Simulation summary

single-layer SnSe2 stacked on polar single-layer CuInP2Se6, polar layer strained into a √3×√3 on 1×1 coincidence cell at 30° rotation, with both its copper side and its dipole facing SnSe2 | r2SCAN+rVV10 (remark: not checked against measurements) | E_b: 16.61 meV/Å^2 | vertical separation between the closest atomic planes of neighboring layers: 3.180 Å | electrostatic potential step ΔV (upper minus lower vacuum): 0.228 V | areal density of electrons transferred from the polar layer to SnSe2: 4.72 ×10¹² cm⁻²
a 5-layer stack of WSe2 in AbA CaC AcA BaB AbA stacking, sites lettered from the bottom, anions in capitals | DFT-LDA (remark: not checked against measurements; the LDA lacks long-range dispersion) | interlayer binding energy E_b per interface: 12.93 meV/Å^2
monolayer MoSe2 on a polar monolayer of CuBiP2Se6, 2×2 on 1×1 cells, the polar layer strained to fit, the polar layer's dipole towards MoSe2, which lies on its side with the Cu | rev-vdW-DF2 (remark: not checked against measurements) | E_b: 18.56 meV/Å^2 | vertical separation between the closest atomic planes of neighboring layers: 3.290 Å | electrostatic potential step ΔV (upper minus lower vacuum): 0.298 V
single-layer PtS2 stacked on polar single-layer CuInP2S6, polar layer strained into a √3×√3 on 1×1 coincidence cell at 30° rotation, with both its copper side and its dipole facing PtS2 | optB86b-vdW (remark: not checked against measurements) | E_b: 23.26 meV/Å^2 | vertical separation between the closest atomic planes of neighboring layers: 2.480 Å | electrostatic potential step ΔV (upper minus lower vacuum): 0.493 V
R-type 2L-MoSe2 in a sliding-induced stacking transition from AbA BcB to AbA CaC, stacking sequence read from the bottom up, capital letters denote anions | rev-vdW-DF2 (remark: not checked against measurements; sensitive to the choice of valence shells) | E_b: 22.48 meV/Å^2 | barrier to relative in-plane translation of the layers: 17.40 meV per unit cell | sliding energy barrier per unit area: 1.852 meV/Å^2 | maximum interfacial shear stress between the sliding layers: 493 MPa
5-layer stack of MoS2 in AbA BcB CbC BcB AbA stacking, stacking sequence read from the bottom up, capital letters denote anions | r2SCAN+rVV10 (remark: not checked against measurements) | interlayer binding energy E_b per interface: 22.24 meV/Å^2 | electrostatic potential offset between vacuum plateaus (top minus bottom): 0.0 mV | P_2D (out of plane, positive upward): 0.000 pC/m
SnSe2/In2S3 heterobilayer with polar α-In2Se3-type In2S3, 1×1/1×1 stacking, polar layer strained to match, polarization pointing toward SnSe2 on its tetrahedral side | r2SCAN+rVV10 (remark: not checked against measurements) | E_b: 15.51 meV/Å^2 | vertical separation between the closest atomic planes of neighboring layers: 3.100 Å | electrostatic potential step ΔV (upper minus lower vacuum): 1.634 V | areal density of electrons transferred from the polar layer to SnSe2: 0.76 ×10¹² cm⁻²
stack of 3 WS2 monolayers arranged AbA, BcB, CaC from bottom to top, stacking sequence read from the bottom up, capital letters denote anions | r2SCAN+rVV10 (remark: not checked against measurements) | interlayer binding energy E_b per interface: 22.02 meV/Å^2